DFT results

- the aqueous oxidation of the Si-H bond of Si(SiH3)3-H (a cluster model of silicon) by H2O2, 1 further explicit water, etchant at 1 mol/L, multistep oxidation: PBE0-D3(BJ)/SMD//B3LYP-D4 (remark: this method missed its lab check) effective activation Gibbs energy at 25 °C (maximum rise above the lowest preceding minimum, reactants included) 149.0 kJ/mol, log10 of the per-bond transition state theory rate in s⁻¹ at 25 °C in 1 M etchant -13.3
- silicon nitride wet-etch step in which H2O cleaves the Si-N bond of the model cluster Si(OH)3-NHSiH3 in aqueous solution, +6 explicit H2O, pure H2O, associative: LC-ωPBE-D3(BJ)/SMD//B3LYP-D4 (remark: this method missed its lab check; ωB97M-V's Si-N barriers are far below those from measured etch rates) effective activation Gibbs energy at 25 °C (maximum rise above the lowest preceding minimum, reactants included) 70.9 kJ/mol, log10 of the reaction rate per bond in 1/s from the Eyring equation for pure water at 25 °C 0.4
- the aqueous cleavage of the Si-H bond of SiH2(SiH3)-H (a cluster model of silicon) by HF with H3O⁺, 3 further explicit waters, etchant at 1 mol/L, its parts already together, direct path with no adduct: r²SCAN-D4/SMD//B3LYP-D4 (remark: this method missed its lab check) effective activation Gibbs energy at 25 °C (maximum rise above the lowest preceding minimum, reactants included) 88.2 kJ/mol, log10 of the pseudo-first-order Eyring rate constant per bond in s⁻¹ at 25 °C and 1 mol/L preassociated etchant -2.7
- neutral hydrolysis in water of the Zr–O bond in the Zr silicate cluster model ZrF3–OSi(OH)3, hydrolytic cleavage in neat water with 3 additional explicit waters: ωB97M-V/SMD//B3LYP-D4 (remark: this method missed its lab check; the metal has fewer neighbors than in many solids, so may react far more easily than its film; the metal may hold too few waters; ωB97M-V's barriers on metals are below measured ones; forms with a further bridge, which can be much lower, were left out) effective activation Gibbs energy at 25 °C (maximum rise above the lowest preceding minimum, reactants included) 52.9 kJ/mol, log10 of the reaction rate per bond in 1/s from the Eyring equation for pure water at 25 °C 3.5